Calculated properties

Zn(OH)F (space group Pnma)
functional: r²SCAN
density: 4.54 g/cm³
energy above competing phases: -28 meV/atom
cohesive energy: 3.70 eV/atom

Zr3O3N2 (space group Cm)
functional: r²SCAN
density: 5.08 g/cm³
energy above competing phases: 3 meV/atom
cohesive energy: 7.30 eV/atom

TaW4C5 (space group P6_3/mmc)
functional: r²SCAN
density: 15.40 g/cm³
energy above competing phases: 77 meV/atom
cohesive energy: 7.99 eV/atom
states at Fermi level: 0.37 per eV per atom

B6PoO12 (space group R-3)
functional: r2SCAN+rVV10
density: 3.35 g/cm³
energy above competing phases: 163 meV/atom
cohesive energy: 6.01 eV/atom

Ti5S8 (space group C2/m)
functional: r²SCAN
density: 3.50 g/cm³
energy above competing phases: 2 meV/atom
cohesive energy: 5.21 eV/atom
states at Fermi level: 0.47 per eV per atom

BaGeAs2 (space group I-42d)
functional: r²SCAN
density: 5.24 g/cm³
energy above competing phases: 42 meV/atom
cohesive energy: 3.63 eV/atom

Ni4GaSi7 (space group R3m)
functional: r²SCAN
density: 5.28 g/cm³
energy above competing phases: -1 meV/atom
cohesive energy: 4.87 eV/atom
states at Fermi level: 0.23 per eV per atom

Cs2Hf2Te5 (space group C2/m)
functional: r2SCAN+rVV10
density: 6.25 g/cm³
energy above competing phases: 20 meV/atom
cohesive energy: 4.17 eV/atom